An H atom (of a hydroxyl; nearest O at 0.978 and 1.86 Å; its O has Zn at 2.06 Å (which has 4 O), In at 2.11 Å (5 O), Zn at 2.26 Å (5 O)) at interstitial H (charge +1; as a hydroxyl; nearest metals Zn at 2.2 Å, Ga at 2.4 Å, Zn at 2.6 Å, Zn at 2.7 Å and In at 2.7 Å) in amorphous InGaZnO4 (cooled at 270 K/ps) was studied in DFT-r2SCAN (remark: such values missed their lab check, which had only other elements; a learned potential made the glass), where its quadrupole coupling C_Q of ²H equals 0.247 MHz and its field-gradient asymmetry η equals 0.13.